{"compound": "amorphous InGaZnO4 with a low mass density of 5.53 g cm⁻³", "system": "In atom (bonded to 5 O; to 6 O without the defect; 2.40 Å from the defect) at an O vacancy (charge +2; the missing O was bonded to 2 In and 1 Ga; nearest metals In at 2.2 Å, Ga at 2.3 Å, In at 2.4 Å, In at 3.3 Å and Ga at 3.6 Å)", "method": "r2SCAN meta-GGA", "remark": "such values missed their lab check, which had only other elements; a learned potential made the glass", "¹¹⁵In quadrupolar coupling constant C_Q [MHz]": -187, "quadrupolar asymmetry parameter η_Q": 0.89}